First-principles data

Q: What does HSE give for V$_4$MoAl intermetallic (space group P4/mmm, no. 123) (at 4 GPa)?
A: The lowest optical phonon at the zone centre (negative if imaginary) is 89.54 cm⁻¹.

Task: estimate the GGA-PBEsol result for SnGe$_3$Si$_6$ (space group I$\bar{4}$m2, no. 119) (uniaxially strained by -3% along [110]).
Answer: volume 22 Å³/atom

Task: estimate the r²SCAN result for cadmium zinc sulfide (CdZnS$_2$) (space group P3m1, no. 156) (+2% (0001) biaxial strain, out-of-plane dimension fixed).
Answer: energy relative to the unstrained cell 7.201 meV/atom and mean in-plane stress, positive in tension 2.679 GPa

Q: What does r²SCAN give for Ga$_3$LiAs$_2$Te$_2$ (space group P$\bar{4}$m2, no. 115) (remark: doubtful)?
A: The hole mass (harmonic mean over directions) is 0.279 m_e.

Q: What does r²SCAN give for AlLaPAs (space group R3m, no. 160) (fixed TlAlPAs cell) (remark: without LO-TO splitting)?
A: The highest zone-center phonon frequency is 500 cm-1.

Q: What does DFT-LDA give for zircon-type HfSiO$_4$ (remark: doubtful: it includes the strain energy of another functional's geometry)?
A: The formation energy is -3.6 eV/atom.
Experimentally, it has a formation enthalpy of -2050.6 kJ/mol (hafnon (zircon structure), 298 K, drop solution calorimetry).

Task: estimate the rMS-RPBEl result for Ag$_2$GeSiS$_4$ (space group Fmm2, no. 42).
Answer: hole mass (harmonic mean over directions) 0.713 m_e

Task: estimate the r²SCAN result for Sn$_4$SSe$_2$Te (space group Cmmm, no. 65).
Answer: shear modulus (Hill average) 30.55 GPa, Young's modulus (Hill average) 76.52 GPa, Poisson's ratio (Hill average) 0.253, longitudinal speed of sound in a polycrystal 3.943 km/s, transverse speed of sound in a polycrystal 2.269 km/s and elastic Debye temperature 247.9 K